Hf₅Sb₄ (space group P6₃/mcm) by r2SCAN => smallest principal plasma frequency 2.58 eV, largest plasma energy ħω_p along any direction 4.27 eV, plasma frequency along the a axis 2.58 eV, ħω_p,b 2.58 eV, intraband plasma frequency for c-axis polarisation 4.27 eV, Fermi velocity (RMS average) 3.41 10⁵ m/s
CoSrSi (space group P4/nmm) by r2SCAN => smallest principal plasma frequency 3.16 eV, largest plasma energy ħω_p along any direction 3.55 eV, plasma frequency along the a axis 3.16 eV, ħω_p,b 3.16 eV, intraband plasma frequency for c-axis polarisation 3.55 eV, Fermi velocity (RMS average) 4.50 10⁵ m/s
Ga₃RhYGe (space group I4/mmm) by r2SCAN => smallest principal plasma frequency 3.63 eV, largest plasma energy ħω_p along any direction 4.65 eV, plasma frequency along the a axis 4.65 eV, ħω_p,b 4.65 eV, intraband plasma frequency for c-axis polarisation 3.63 eV, Fermi velocity (RMS average) 5.96 10⁵ m/s
Ta₃TiB₄ (space group Pmm2) by r2SCAN => smallest principal plasma frequency 3.38 eV, largest plasma energy ħω_p along any direction 4.78 eV, plasma frequency along the a axis 4.78 eV, ħω_p,b 3.61 eV, intraband plasma frequency for c-axis polarisation 3.38 eV, Fermi velocity (RMS average) 5.48 10⁵ m/s
Rh₂Sr₃O₇ (space group I4/mmm) by r2SCAN => smallest principal plasma frequency 0.30 eV, largest plasma energy ħω_p along any direction 3.65 eV, plasma frequency along the a axis 3.65 eV, ħω_p,b 3.65 eV, intraband plasma frequency for c-axis polarisation 0.30 eV, Fermi velocity (RMS average) 3.42 10⁵ m/s
Ag₂TeS₂ (space group C2/m) by r2SCAN+rVV10 => smallest principal plasma frequency 1.83 eV, largest plasma energy ħω_p along any direction 3.02 eV, plasma frequency along the a axis 1.83 eV, ħω_p,b 2.89 eV, intraband plasma frequency for c-axis polarisation 2.98 eV, Fermi velocity (RMS average) 5.51 10⁵ m/s
Cr₂LaSi₂C (space group P4/mmm) by r2SCAN => smallest principal plasma frequency 2.06 eV, largest plasma energy ħω_p along any direction 2.17 eV, plasma frequency along the a axis 2.17 eV, ħω_p,b 2.17 eV, intraband plasma frequency for c-axis polarisation 2.06 eV, Fermi velocity (RMS average) 2.42 10⁵ m/s
Nb₂LaRb₂O₇ (space group Cmcm) by r2SCAN => smallest principal plasma frequency 0.05 eV, largest plasma energy ħω_p along any direction 2.94 eV, plasma frequency along the a axis 0.05 eV, ħω_p,b 2.87 eV, intraband plasma frequency for c-axis polarisation 2.94 eV, Fermi velocity (RMS average) 5.66 10⁵ m/s